Relaxed structures from a DFT study of these cases:
- N on O's site with added H near the interface of amorphous Al2O3 on amorphous InGaZnO4
- N on O's site near the interface of amorphous Al2O3 on amorphous InGaZnO4

They can include metastable forms and reference structures, such as a clean host or a free molecule. Learned potentials proposed many of the starting structures, and made any amorphous part.

A periodic cell (Al52Ga20HIn20NO157Zn20, charge +6), relaxed in HSE06:
271
Lattice="11 0 0 0 11 0 0 0 25.6374" pbc="T T T"
Ga 8.313 3.717 0.29
O 7.547 9.447 0.273
O 0.256 9.889 0.273
In 2.592 3.872 0.458
Zn 6.897 0.231 0.563
Zn 3.526 0.517 0.624
O 5.646 7.19 0.647
Ga 5.783 5.322 0.987
In 9.394 9.052 1.025
O 5.889 3.214 1.144
In 10.932 6.11 1.142
In 3.539 7.444 1.077
O 8.982 5.257 1.179
O 1.388 7.671 1.168
O 3.899 5.264 1.434
O 9.093 2.602 1.581
Zn 10.996 2.893 1.623
O 3.319 9.822 1.606
O 3.078 2.163 1.687
O 0.439 0.966 1.761
Zn 1.446 9.601 1.833
O 5.845 0.284 2.325
O 0.897 4.473 2.287
Ga 5.748 2.105 2.521
O 9.669 7.533 2.527
O 8.859 10.479 2.574
O 6.366 5.541 2.839
Zn 8.444 5.854 2.976
Ga 10.395 0.308 3.079
O 4.205 7.637 3.107
Zn 4.524 4.776 3.321
Zn 8.733 2.901 3.397
In 4.37 9.805 3.351
Ga 2.822 2.023 3.474
O 0.467 9.761 3.55
O 4.567 2.802 3.817
O 7.096 2.08 3.851
O 1.034 6.773 3.891
Ga 1.345 4.93 4.019
Ga 10.715 8.035 3.952
In 7.345 10.87 4.003
O 3.1 0.365 4.304
In 5.997 7.192 4.254
O 6.099 9.257 4.282
O 9.366 4.415 4.381
Zn 2.829 7.219 4.385
O 10.011 1.433 4.489
O 1.662 2.96 4.535
O 3.162 5.236 4.607
O 7.956 6.86 4.931
Zn 1.615 10.171 5.105
Ga 5.803 2.56 5.309
Zn 10.753 3.208 5.335
O 3.049 8.892 5.332
O 6.327 4.253 5.606
O 6.008 0.73 5.663
O 10.54 8.227 5.757
O 8.358 10.244 5.818
Zn 4.045 0.459 6.013
O 0.809 4.879 5.95
In 8.258 5.042 6.019
O 5.259 6.928 6.205
In 2.697 3.939 6.339
In 9.811 0.627 6.487
O 4.234 2.432 6.532
In 8.588 8.202 6.515
Zn 0.306 6.606 6.67
O 0.703 10.763 6.699
O 9.937 2.707 7.064
In 3.857 8.101 7.091
Zn 5.557 5.238 7.151
O 9.423 6.336 7.342
In 6.676 10.702 7.333
O 4.49 10.259 7.484
O 1.662 7.725 7.699
O 3.713 5.181 7.806
Ga 0.807 9.394 7.901
O 2.208 2.744 8.039
O 7.342 4.639 7.968
O 7.165 8.783 7.973
O 8.393 0.689 8.123
Ga 4.03 2.188 8.423
In 7.891 2.717 8.638
O 5.923 1.833 8.663
In 0.228 3.114 8.726
O 10.124 9.318 8.721
Zn 8.77 5.593 9.007
O 4.252 8.182 9.185
O 2.015 9.765 9.339
Ga 3.992 10.082 9.319
Ga 2.998 4.992 9.456
O 10.974 1.265 9.622
O 3.618 0.889 9.703
O 9.39 3.851 9.708
O 1.226 4.67 9.689
Zn 2.038 7.756 9.741
In 6.349 8.147 9.785
In 9.376 0.086 9.949
Zn 1.672 0.579 10.012
O 5.738 5.916 9.954
O 3.986 3.455 10.12
O 8.322 7.195 10.154
Ga 9.878 8.209 10.185
H 4.928 3.743 10.302
O 5.686 10.111 10.34
Zn 6.197 1.008 10.433
O 8.045 1.573 10.634
O 0.305 7.206 10.573
N 6.456 5.329 10.79
O 2.981 6.314 10.807
O 6.335 4.116 10.86
O 9.652 9.598 11.412
In 0.594 5.421 11.534
Ga 3.6 2.237 11.614
O 1.996 1.476 11.706
In 9.142 2.93 11.777
Ga 4.016 7.42 11.909
O 3.323 9.189 11.942
Zn 7.935 6.5 11.99
O 5.848 7.797 12.046
O 5.113 1.218 12.102
O 0.032 3.597 12.299
Zn 5.009 10.221 12.302
O 8.684 4.877 12.544
O 9.967 1.237 12.993
O 4.223 3.432 12.955
Ga 0.834 1.344 13.099
Ga 9.778 9.093 13.216
O 8.3 7.93 13.252
Ga 2.109 9.235 13.333
O 0.509 8.256 13.435
O 3.481 6.87 13.532
Ga 5.606 2.307 13.567
O 7.311 2.83 13.581
O 0.764 5.576 13.635
Zn 3.661 4.984 13.796
Ga 6.595 8.344 13.793
O 6.128 10.132 13.926
O 1.483 10.831 13.961
Al 0.179 3.981 14.145
Al 8.112 4.295 14.086
O 1.198 2.582 14.344
Al 0.624 6.966 14.698
O 9.592 9.967 14.782
O 9.549 3.662 14.871
O 3.087 9.138 14.942
In 9.395 1.044 14.998
O 7.441 5.633 14.994
O 5.244 1.556 15.228
O 5.724 7.609 15.278
Al 3.671 7.476 15.391
Al 6.095 10.986 15.519
O 4.161 5.683 15.587
O 1.992 6.758 15.738
O 10.189 7.193 15.665
Al 2.056 10.426 15.717
O 3.102 3.487 15.858
Al 5.868 5.764 15.942
O 7.708 0.433 16.099
Al 1.481 2.526 16.128
O 0.686 4.286 16.084
Al 8.583 6.542 16.189
O 2.364 1.025 16.303
Al 2.409 5.081 16.271
Al 9.923 8.944 16.261
Al 4.6 2.777 16.45
O 8.208 8.312 16.376
O 0.605 9.598 16.37
O 10.651 1.872 16.499
O 5.874 4.06 16.644
Al 9.895 3.561 16.739
O 5.525 9.809 16.71
Al 6.551 8.315 16.942
O 8.925 5.082 17.144
O 8.168 2.735 17.257
O 6.764 6.446 17.343
O 3.97 7.694 17.321
Al 7.349 4.213 17.634
O 2.798 10.153 17.618
Al 7.874 1.094 17.771
O 4.356 1.959 17.943
Al 4.27 9.335 17.887
O 2.521 5.238 17.988
O 1.589 2.6 18.067
Al 1.073 9.569 18.088
Al 2.683 1.066 18.166
Al 2.788 6.907 18.438
O 10.191 9.065 18.409
O 10.349 3.492 18.534
Al 10.916 1.759 18.647
O 1.406 7.949 18.617
O 6.484 0.496 18.652
O 9.357 0.726 18.654
O 6.711 8.523 18.707
O 0.934 0.195 18.802
Al 1.158 4.292 18.754
O 0.105 5.731 18.871
Al 9.457 5.046 19.248
Al 7.215 6.804 19.157
O 7.485 4.734 19.307
O 8.954 6.844 19.277
Al 10.723 7.414 19.271
Al 5.15 1.504 19.503
Al 9.493 10.244 19.607
O 4.563 9.347 19.662
Al 6.389 9.967 19.845
O 3.39 0.868 19.868
O 3.497 6.737 20.024
O 0.472 1.896 20.426
O 1.866 4.244 20.422
O 5.981 6.389 20.355
O 6.02 2.805 20.455
O 8.026 10.148 20.497
Al 0.983 0.178 20.706
Al 6.169 4.62 20.804
Al 4.873 7.757 20.8
O 2.079 9.753 20.841
O 5.607 0.359 20.907
O 9.784 4.724 20.956
O 0.12 7.461 20.998
O 10.472 10.311 21.027
Al 3.761 10.456 20.96
Al 2.962 5.469 21.125
Al 1.28 2.966 21.516
O 6.227 8.789 21.47
O 4.399 4.564 21.662
Al 6.634 1.673 21.824
Al 0.07 5.78 21.834
Al 1.674 8.168 21.781
O 3.623 8.268 22.034
Al 7.626 9.622 22.141
O 1.828 6.287 22.199
O 8.293 2.35 22.26
O 7.214 4.853 22.301
Al 8.903 4.194 22.409
O 0.979 0.472 22.509
O 2.683 2.446 22.531
O 0.407 3.949 22.658
O 3.862 10.938 22.747
Al 10.618 10.222 22.845
Al 4.15 3.343 22.914
O 7.029 0.105 23.022
O 9.086 9.073 22.993
O 5.617 2.376 23.128
O 9.799 5.923 23.114
Al 2.451 0.828 23.294
O 0.78 8.858 23.284
O 5.058 6.475 23.618
Al 6.605 5.777 23.681
Al 4.143 7.926 23.657
Al 5.358 10.843 23.696
Al 9.292 7.456 23.76
Al 8.713 1.695 23.862
O 10.014 0.518 24.195
O 9.329 3.524 24.246
O 7.596 7.174 24.212
O 5.352 9.15 24.258
Al 0.109 3.909 24.35
O 4.087 3.482 24.69
O 2.825 8.012 24.804
O 2.122 0.496 24.951
Al 5.728 2.624 24.995
Al 1.04 8.38 25.013
O 6.734 4.632 25.087
O 5.184 0.806 25.212
O 7.504 1.941 25.164
O 10.28 7.635 25.238
Al 6.533 8.217 25.184
O 1.025 5.092 25.274
O 0.622 2.561 25.372
Al 0.429 0.721 25.497

A periodic cell (Al52Ga20HIn20NO157Zn20, charge +5, net moment 1 μB), relaxed in HSE06:
271
Lattice="11 0 0 0 11 0 0 0 25.6374" pbc="T T T"
Ga 8.312 3.724 0.293
O 7.548 9.454 0.265
O 0.257 9.891 0.269
In 2.591 3.883 0.471
Zn 6.893 0.232 0.594
Zn 3.527 0.521 0.648
O 5.643 7.187 0.629
Ga 5.78 5.322 0.99
In 9.392 9.06 1.026
O 5.886 3.217 1.148
In 3.546 7.455 1.083
O 8.983 5.266 1.171
In 10.935 6.117 1.153
O 1.392 7.677 1.158
O 3.9 5.271 1.44
O 9.09 2.612 1.581
Zn 10.995 2.895 1.625
O 3.316 9.83 1.636
O 3.064 2.17 1.694
O 0.424 0.967 1.752
Zn 1.441 9.603 1.838
O 5.838 0.301 2.337
O 0.902 4.474 2.28
Ga 5.755 2.12 2.538
O 9.665 7.54 2.517
O 8.837 10.491 2.565
O 6.373 5.552 2.828
Zn 8.443 5.855 2.977
Ga 10.379 0.31 3.073
O 4.215 7.632 3.103
Zn 4.544 4.793 3.349
Zn 8.746 2.899 3.408
In 4.338 9.805 3.407
Ga 2.824 2.044 3.486
O 0.453 9.769 3.544
O 4.566 2.816 3.824
O 1.027 6.784 3.843
O 7.099 2.102 3.865
Ga 1.346 4.943 4.018
Ga 10.703 8.038 3.953
In 7.331 10.887 4.027
O 3.089 0.397 4.334
In 6.001 7.199 4.265
O 6.096 9.264 4.276
O 9.364 4.437 4.369
Zn 2.82 7.217 4.366
O 10.007 1.452 4.467
O 1.66 2.985 4.534
O 3.159 5.251 4.605
O 7.959 6.883 4.925
Zn 1.601 10.19 5.107
Ga 5.803 2.598 5.33
Zn 10.768 3.229 5.334
O 3.043 8.906 5.276
O 6.296 4.314 5.564
O 5.994 0.758 5.671
O 10.518 8.232 5.747
O 8.353 10.278 5.822
O 0.808 4.919 5.935
In 8.252 5.058 6.01
Zn 4.025 0.531 6.055
O 5.253 6.951 6.209
In 2.686 3.966 6.367
In 9.803 0.661 6.484
In 8.569 8.238 6.528
O 4.262 2.49 6.574
Zn 0.278 6.623 6.691
O 0.686 10.772 6.692
O 9.986 2.719 7.039
In 3.836 8.125 7.064
Zn 5.551 5.263 7.182
O 9.396 6.363 7.352
In 6.649 10.78 7.389
O 4.447 10.256 7.464
O 1.653 7.757 7.665
O 3.699 5.201 7.808
O 7.35 4.613 7.915
Ga 0.796 9.418 7.909
O 2.168 2.679 7.975
O 7.133 8.833 7.965
O 8.421 0.731 8.131
Ga 4.014 2.233 8.48
O 5.934 1.714 8.639
In 7.831 2.735 8.722
In 0.238 3.123 8.721
O 10.108 9.325 8.711
Zn 8.714 5.596 9.016
O 4.175 8.184 9.171
O 1.978 9.784 9.348
Ga 3.965 10.084 9.306
Ga 3.088 4.953 9.505
O 3.608 0.874 9.698
O 10.966 1.313 9.711
O 9.395 3.855 9.69
O 1.274 4.676 9.653
Zn 2.069 7.747 9.705
In 6.315 8.104 9.748
In 9.386 0.084 9.942
O 5.718 5.979 9.868
Zn 1.67 0.598 10.041
O 4.014 3.419 10.067
O 8.33 7.21 10.141
Ga 9.885 8.2 10.175
H 5.447 3.807 10.336
O 5.665 10.076 10.325
Zn 6.206 0.963 10.459
O 6.403 4.017 10.612
O 0.335 7.224 10.552
O 8.049 1.546 10.666
N 6.465 5.368 10.746
O 2.956 6.287 10.856
O 9.663 9.589 11.405
Ga 3.638 2.289 11.544
In 0.71 5.448 11.509
O 2.053 1.472 11.735
In 9.207 2.936 11.726
Zn 7.855 6.418 11.937
Ga 4.019 7.405 11.913
O 3.312 9.175 11.946
O 5.111 1.206 12.1
O 5.831 7.814 12.055
O 0.074 3.638 12.274
Zn 5 10.205 12.292
O 8.64 4.812 12.538
O 10 1.27 12.986
O 4.239 3.433 12.959
Ga 0.871 1.345 13.1
O 8.292 7.865 13.225
Ga 9.76 9.043 13.187
Ga 2.105 9.232 13.333
O 0.509 8.244 13.438
O 3.485 6.876 13.549
Ga 5.591 2.282 13.57
O 0.812 5.572 13.637
O 7.305 2.758 13.681
Zn 3.684 4.99 13.774
Ga 6.596 8.322 13.774
O 6.131 10.113 13.926
O 1.472 10.82 13.974
Al 0.186 3.984 14.112
Al 8.098 4.249 14.086
O 1.2 2.589 14.348
Al 0.641 6.954 14.694
O 9.57 9.957 14.735
O 9.567 3.679 14.867
In 9.374 1.051 14.964
O 7.436 5.597 15.002
O 3.071 9.128 14.954
O 5.223 1.526 15.24
O 5.731 7.594 15.28
Al 3.67 7.466 15.39
Al 6.096 10.97 15.513
O 4.157 5.669 15.589
O 10.186 7.18 15.638
Al 2.037 10.415 15.721
O 1.991 6.753 15.759
O 3.1 3.469 15.879
Al 5.864 5.746 15.944
O 7.713 0.412 16.099
Al 1.474 2.521 16.13
O 0.69 4.281 16.108
Al 8.585 6.52 16.167
Al 9.908 8.935 16.196
O 2.344 1.012 16.314
Al 2.414 5.068 16.272
O 8.211 8.292 16.373
O 0.573 9.596 16.377
O 10.64 1.863 16.49
Al 4.597 2.755 16.455
Al 9.905 3.559 16.729
O 5.864 4.046 16.661
O 5.524 9.797 16.713
Al 6.548 8.299 16.936
O 8.167 2.728 17.248
O 8.929 5.079 17.15
O 6.758 6.432 17.348
O 3.974 7.684 17.324
Al 7.35 4.205 17.631
O 2.781 10.136 17.622
Al 7.878 1.086 17.763
Al 4.261 9.328 17.881
O 4.346 1.938 17.951
O 2.525 5.229 17.993
O 1.581 2.588 18.077
Al 1.048 9.557 18.096
Al 2.671 1.052 18.171
Al 2.786 6.899 18.433
O 10.344 3.486 18.534
O 10.198 9.057 18.46
Al 10.912 1.754 18.649
O 1.404 7.938 18.619
O 6.488 0.491 18.654
O 9.354 0.725 18.663
Al 1.156 4.287 18.748
O 6.718 8.515 18.703
O 0.927 0.188 18.811
O 0.104 5.725 18.883
Al 7.215 6.796 19.152
O 7.484 4.717 19.309
Al 9.456 5.036 19.25
O 8.95 6.83 19.293
Al 10.717 7.41 19.282
Al 5.146 1.49 19.506
Al 9.493 10.246 19.623
O 4.563 9.339 19.658
Al 6.39 9.959 19.839
O 3.381 0.853 19.878
O 3.497 6.733 20.024
O 5.98 6.379 20.349
O 0.468 1.893 20.434
O 1.865 4.24 20.422
O 6.014 2.794 20.46
O 8.021 10.147 20.503
Al 0.983 0.177 20.714
Al 6.169 4.611 20.8
Al 4.874 7.749 20.796
O 2.071 9.745 20.846
O 5.604 0.347 20.908
O 9.783 4.712 20.962
O 0.116 7.455 21.009
O 10.466 10.324 21.047
Al 3.758 10.439 20.967
Al 2.962 5.463 21.122
Al 1.282 2.964 21.518
O 6.23 8.777 21.467
O 4.397 4.556 21.66
Al 6.628 1.664 21.827
Al 0.071 5.772 21.837
Al 1.67 8.164 21.784
O 3.625 8.277 22.029
Al 7.621 9.617 22.144
O 1.833 6.285 22.198
O 8.287 2.345 22.264
O 7.21 4.849 22.3
Al 8.896 4.189 22.412
O 0.986 0.469 22.519
O 2.685 2.444 22.534
O 0.418 3.954 22.663
O 3.863 10.935 22.754
Al 4.15 3.342 22.919
Al 10.618 10.224 22.856
O 7.024 0.102 23.023
O 9.083 9.071 22.997
O 5.612 2.368 23.134
O 9.799 5.92 23.117
Al 2.456 0.829 23.303
O 0.779 8.856 23.287
O 5.054 6.474 23.596
Al 6.601 5.777 23.68
Al 4.145 7.927 23.653
Al 5.357 10.846 23.707
Al 9.293 7.454 23.762
Al 8.71 1.695 23.868
O 10.012 0.519 24.197
O 9.328 3.523 24.242
O 7.594 7.173 24.208
O 5.356 9.149 24.253
Al 0.109 3.915 24.353
O 4.085 3.484 24.694
O 2.832 8.02 24.802
O 2.128 0.5 24.962
Al 5.726 2.621 25.004
Al 1.042 8.381 25.016
O 6.731 4.633 25.085
O 5.181 0.804 25.222
O 7.501 1.941 25.169
O 10.279 7.638 25.238
Al 6.538 8.22 25.183
O 1.024 5.098 25.275
O 0.619 2.564 25.369
Al 0.431 0.725 25.501

A periodic cell (Al52Ga20HIn20NO157Zn20, charge +4), relaxed in HSE06:
271
Lattice="11 0 0 0 11 0 0 0 25.6374" pbc="T T T"
O 7.56 9.429 0.249
Ga 8.324 3.697 0.3
O 0.272 9.867 0.256
In 2.588 3.843 0.48
Zn 6.908 0.204 0.626
O 5.662 7.159 0.649
Zn 3.553 0.483 0.662
Ga 5.78 5.287 1.003
In 9.398 9.036 1.028
In 3.553 7.423 1.082
O 1.399 7.652 1.147
O 5.886 3.171 1.163
O 8.992 5.236 1.185
In 10.944 6.089 1.159
O 3.901 5.234 1.438
O 9.072 2.584 1.604
Zn 10.975 2.856 1.627
O 3.312 9.798 1.649
O 3.066 2.131 1.706
O 0.403 0.931 1.75
Zn 1.436 9.578 1.84
O 5.824 0.259 2.345
O 0.91 4.421 2.255
O 9.657 7.512 2.51
Ga 5.739 2.075 2.559
O 8.802 10.47 2.554
O 6.358 5.498 2.84
Zn 8.438 5.809 3.002
Ga 10.348 0.276 3.074
O 4.197 7.578 3.1
Zn 8.708 2.847 3.434
Zn 4.536 4.735 3.353
Ga 2.808 2.004 3.498
O 0.427 9.733 3.533
In 4.277 9.743 3.457
O 4.555 2.763 3.848
O 1.012 6.714 3.783
O 7.068 2.031 3.906
Ga 10.712 7.987 3.942
Ga 1.323 4.877 4.006
In 7.297 10.834 4.068
In 5.972 7.156 4.275
O 6.055 9.22 4.292
O 3.059 0.361 4.352
O 9.333 4.393 4.38
Zn 2.802 7.139 4.36
O 9.973 1.418 4.467
O 1.617 2.935 4.523
O 3.132 5.18 4.595
O 7.926 6.812 4.92
Zn 1.558 10.155 5.122
O 2.962 8.836 5.241
Zn 10.736 3.181 5.338
Ga 5.782 2.53 5.386
O 6.302 4.242 5.598
O 10.521 8.146 5.734
O 5.998 0.707 5.795
O 8.358 10.2 5.8
O 0.782 4.876 5.922
In 8.236 5.006 6.05
Zn 3.984 0.541 6.083
O 5.089 6.865 6.151
In 2.656 3.953 6.385
In 9.704 0.637 6.494
In 8.575 8.173 6.501
O 4.211 2.479 6.58
Zn 0.254 6.554 6.732
O 0.591 10.744 6.67
O 9.878 2.712 7.031
In 3.734 8.06 7.086
Zn 5.496 5.228 7.163
O 9.385 6.29 7.372
O 4.3 10.156 7.368
In 6.551 10.611 7.517
O 1.587 7.735 7.676
O 7.059 8.6 7.843
O 3.67 5.178 7.871
Ga 0.695 9.4 7.897
O 2.114 2.682 7.981
O 7.25 4.677 7.975
O 8.301 0.705 8.126
Ga 3.966 2.327 8.547
O 5.843 1.977 8.737
In 7.775 2.748 8.702
In 0.169 3.106 8.71
O 9.983 9.29 8.673
Zn 8.644 5.585 9.06
O 4.131 8.211 9.248
Ga 3.925 10.097 9.225
O 1.882 9.777 9.306
O 3.572 0.854 9.638
O 1.134 4.709 9.578
Ga 2.959 4.99 9.553
O 10.919 1.27 9.653
O 9.329 3.833 9.684
Zn 1.876 7.789 9.748
O 5.876 10.242 9.679
In 6.314 8.146 9.773
In 9.297 0.105 9.94
Zn 1.646 0.596 10.019
O 3.87 3.469 10.164
O 8.198 7.14 10.205
Ga 9.724 8.191 10.158
Zn 6.12 1.018 10.446
O 0.146 7.205 10.533
O 7.99 1.584 10.669
H 5.453 4.05 10.691
O 5.331 6.377 10.664
O 2.698 6.344 10.853
O 6.302 4.389 11.05
O 9.557 9.596 11.375
In 0.625 5.445 11.49
Ga 3.59 2.338 11.634
Ga 4.065 7.542 11.636
O 2.045 1.435 11.718
In 9.188 2.932 11.733
N 5.95 5.594 11.698
O 3.225 9.295 11.816
O 5.79 8.514 12.026
O 5.07 1.158 12.107
Zn 7.791 6.391 12.063
O 0.107 3.566 12.246
Zn 4.886 10.245 12.5
O 8.754 4.832 12.555
O 9.981 1.243 12.969
Ga 0.85 1.355 13.07
O 4.234 3.378 13.052
Ga 9.757 9.062 13.154
Zn 4.396 5.25 13.273
O 8.289 7.889 13.253
Ga 2.099 9.252 13.261
O 3.704 7.04 13.356
O 0.506 8.269 13.392
Ga 5.62 2.252 13.579
O 7.327 2.778 13.635
O 0.646 5.596 13.587
Ga 6.625 8.498 13.753
O 6.196 10.271 14.043
O 1.458 10.826 13.952
Al 0.205 3.973 14.097
Al 8.144 4.247 14.077
O 1.204 2.565 14.343
Al 0.644 6.965 14.637
O 9.588 9.973 14.71
O 9.584 3.618 14.869
O 3.114 9.161 14.872
In 9.423 1.07 14.972
O 7.491 5.593 15.003
Al 3.754 7.473 15.204
O 5.802 7.656 15.249
O 5.305 1.582 15.294
O 4.261 5.661 15.361
Al 6.165 0.046 15.623
O 2.083 6.753 15.576
O 10.232 7.204 15.64
Al 2.06 10.419 15.672
O 3.142 3.444 15.91
Al 5.906 5.776 15.915
O 0.732 4.292 16.049
Al 1.533 2.531 16.114
Al 2.527 5.077 16.102
O 7.803 0.436 16.165
Al 8.628 6.544 16.16
Al 9.943 8.954 16.156
O 2.37 1 16.3
O 8.263 8.316 16.389
O 0.602 9.608 16.36
O 10.681 1.865 16.517
Al 4.645 2.801 16.471
Al 9.953 3.569 16.72
O 5.885 4.103 16.697
O 5.573 9.825 16.76
Al 6.592 8.32 16.926
O 8.988 5.102 17.145
O 8.204 2.766 17.275
O 6.813 6.451 17.328
O 4.026 7.668 17.259
Al 7.391 4.251 17.624
O 2.818 10.13 17.605
Al 7.948 1.129 17.808
O 4.395 1.939 17.947
O 2.561 5.255 17.858
Al 4.283 9.303 17.858
Al 2.717 1.049 18.148
O 1.632 2.59 18.066
Al 1.087 9.567 18.076
Al 2.833 6.896 18.363
O 10.409 3.507 18.518
O 10.254 9.076 18.482
Al 10.973 1.768 18.638
O 1.456 7.942 18.581
O 6.547 0.516 18.669
O 9.41 0.756 18.709
Al 1.23 4.31 18.675
O 6.761 8.514 18.707
O 0.978 0.191 18.811
O 0.171 5.739 18.885
Al 7.265 6.799 19.147
Al 9.52 5.046 19.231
O 7.524 4.744 19.308
O 9.005 6.836 19.283
Al 10.77 7.426 19.266
Al 5.186 1.5 19.497
O 4.595 9.338 19.643
Al 9.537 10.255 19.632
Al 6.428 9.963 19.824
O 3.419 0.862 19.866
O 3.538 6.721 19.965
O 6.021 6.387 20.349
O 0.514 1.891 20.435
O 1.93 4.237 20.368
O 6.049 2.801 20.463
O 8.057 10.144 20.503
Al 1.022 0.176 20.715
Al 6.207 4.619 20.794
Al 4.902 7.753 20.763
O 5.63 0.349 20.902
O 9.816 4.71 20.949
O 2.119 9.745 20.853
Al 3.801 10.459 20.948
O 0.154 7.465 20.998
Al 3.002 5.469 21.084
O 10.505 10.322 21.057
Al 1.334 2.983 21.485
O 6.248 8.784 21.462
O 4.43 4.566 21.658
Al 6.648 1.663 21.83
Al 0.099 5.777 21.817
Al 1.706 8.159 21.776
O 3.654 8.218 22.02
Al 7.647 9.611 22.138
O 1.863 6.269 22.167
O 8.312 2.335 22.262
O 7.242 4.841 22.303
Al 8.931 4.182 22.401
O 1.022 0.451 22.528
O 2.72 2.44 22.519
O 0.455 3.947 22.647
O 3.895 10.921 22.75
Al 4.176 3.349 22.921
Al 10.651 10.212 22.857
O 7.043 0.091 23.023
O 9.104 9.056 22.994
O 5.638 2.374 23.138
O 9.827 5.915 23.1
Al 2.491 0.827 23.303
O 0.805 8.834 23.285
O 5.076 6.433 23.641
Al 4.164 7.885 23.649
Al 6.626 5.744 23.695
Al 5.382 10.81 23.711
Al 9.31 7.439 23.758
Al 8.729 1.682 23.867
O 10.034 0.506 24.192
O 9.352 3.513 24.239
O 7.616 7.143 24.215
O 5.37 9.113 24.25
Al 0.135 3.896 24.339
O 4.093 3.455 24.701
O 2.849 7.99 24.798
O 2.157 0.494 24.965
Al 5.738 2.592 25.012
Al 1.056 8.353 25.014
O 6.743 4.599 25.102
O 5.202 0.773 25.221
O 7.521 1.922 25.169
O 10.29 7.615 25.236
Al 6.549 8.185 25.187
O 1.036 5.082 25.268
O 0.631 2.545 25.369
Al 0.452 0.702 25.497
